{"compound": "a-InGaZnO₄ (low density, 4.75 g/cc)", "system": "Zn atom (bonded to 3 O; 2.60 Å from the defect) at interstitial H (charge -1; as a hydroxyl; nearest metals In at 2.5 Å, Zn at 2.6 Å, In at 2.8 Å, Zn at 2.8 Å and Zn at 2.8 Å)", "method": "r2SCAN", "remark": "not checked against measurements; a learned potential made the glass; metals trap two of the electrons, and in HSE06 such forms are almost never as stable as charge +1; includes a lasting rearrangement of the glass; without the cell's charged background, about 0.2 eV higher per unit of positive charge; with the core hole its sign may differ", "initial-state Zn 1s core-level binding energy shift relative to the Zn average in the defect-free film [eV]": 0.28, "Zn 1s binding energy shift without final-state effects, relative to the same atom in the absence of the defect [eV]": -0.54}